Calculations on NbC (P63/mmc, #194) with revPBE yield a density of states within about 0.2 eV of the Fermi level of 0.464 states/eV per atom and a mean Fermi velocity of 5.808 10⁵ m/s.
With DFT-PBE, we obtain for a (100) surface slab of TiIrO4 (~10 Å thick ({110} of the parent tetragonal lattice)) a density of states within about 0.2 eV of the Fermi level of 0.612 states/eV per atom.
Calculations on Ca2ZrTiO6 (Fm-3m, #225) with mBJ yield a hole mass (harmonic mean over directions) of 1.512 m_e.
Calculations on neutral interstitial Zn in hexagonal ZnSe (36 atoms per supercell) with DFT-PBE yield a largest shift of a host atom of 0.103 Å.
Calculations on a neutral Co-on-Mn antisite defect in TiCo2Mn (Fm-3m, #225) (32-atom cell, chemical potentials of the pure elements) with DFT (LDA) yield a formation energy of 0.19 eV.
With DFT-PBEsol, we obtain for a neutral Hf vacancy in HfNbCN (P-6m2) (32-atom cell) a mean outward shift of the defect site's first shell of neighbours of 0.053 Å and a largest shift of a host atom of 0.069 Å.
With PET-OMat-S (machine-learned potential), we obtain for ZrTiSi2 (Pmc21, #26) a shear modulus (Hill average) of 87.77 GPa and a Young's modulus (Hill average) of 217.9 GPa.
Calculations on NiAgCu2 (I-4m2) with PET-OMat-S (machine-learned potential) yield a volume of 13.0 Å³ per atom.